Simulation summary

r2SCAN meta-GGA gives Ga_Ag⁰ in Ag-In-Ga compound Ag6InGa8 in No. 148 (30-atom cell, from the pure elements) (remark: doubtful) an E_f of 0.3 eV.